CuGeO3 [Pbam, No. 55]; r²SCAN; average electron effective mass 19.00 m_e
Li4TiTcO6 [C2, No. 5]; r²SCAN; average electron effective mass 3.90 m_e
hexagonal ZnSe; r²SCAN; average electron effective mass 0.14 m_e; vs measured: ZnSe (zincblende, F-43m): electron mass = 0.14 m_e (300 K)
PCl5 [C2/m, No. 12]; r²SCAN+rVV10; average electron effective mass 2.80 m_e
NaAcOsO6 [P312, No. 149]; r²SCAN; average electron effective mass 1.20 m_e
NdMo2SbO9 [C2/c, No. 15]; r²SCAN; average electron effective mass 3.20 m_e
Cd2(PO4)(OH) [P-1, No. 2]; r²SCAN; average electron effective mass 0.43 m_e
BaBeP2O7 [P-1]; r²SCAN; average electron effective mass 0.52 m_e
Li2CaSiS4 [I-42m, No. 121]; r²SCAN; average electron effective mass 0.49 m_e
orthorhombic Cu4O(AsO4)2; r²SCAN; average electron effective mass 8.80 m_e
TaMo2O6 [P42nm]; r²SCAN+U; average electron effective mass 6.00 m_e
MnCr2Se4 [C2/m, No. 12]; r²SCAN; average electron effective mass 2.10 m_e
MnGa2Se4 [I-42m, No. 121]; r²SCAN; average electron effective mass 0.22 m_e
Cs3PdCl5 [P4/mbm]; r²SCAN+rVV10; average electron effective mass 20.00 m_e
C15H10ClNO2 [P-1, No. 2]; r²SCAN+rVV10; average electron effective mass 6.60 m_e
La3ScS6 [Pnnm, No. 58]; r²SCAN; average electron effective mass 0.56 m_e
Rb3VCl6 [C2/c, No. 15]; r²SCAN+U+rVV10; average electron effective mass 22.00 m_e
K2NiAs2 [Cmcm, No. 63]; r²SCAN+rVV10; average electron effective mass 0.31 m_e
CsNa2CuO2 [Pnnm, No. 58]; r²SCAN; average electron effective mass 0.73 m_e
Rb3Hg2F7 [I4/mmm, No. 139]; r²SCAN; average electron effective mass 0.55 m_e
TlSc2IO8 [Cmmm, No. 65]; r²SCAN; average electron effective mass 0.37 m_e
CsLiCrO4 [P2_1/c, No. 14]; r²SCAN; average electron effective mass 16.00 m_e
C4H11BBrF4N [P2_1/m, No. 11]; r²SCAN+rVV10; average electron effective mass 3.80 m_e
SrCdTi2O6 [C2/c]; r²SCAN; average electron effective mass 0.90 m_e